Calculated properties

crystal, space group, case, functional, remark, defect formation energy [eV]
C3NZr4, "R-3m, #166", "neutral missing carbon atom (site 2 of 2), 32-atom supercell, elemental reference states", MACE-MPA-0 (machine-learned potential), -, 1.21
Hf2O8TiZr, "I-42m, #121", "neutral zirconium-on-hafnium antisite defect, 24-atom supercell, elemental reference states", DFT-r2SCAN, doubtful: it includes the strain energy of another functional's geometry, 0.34
rock-salt NSc, -, "neutral missing scandium atom, 32-site supercell, μ_Sc at the Sc-rich limit", MACE-MPA-0 (machine-learned potential), -, 8.49
Al2InN4Sc, "Pm, #6", "neutral interstitial scandium, 32-atom supercell, elemental reference states", DFT-PBE, -, 3.06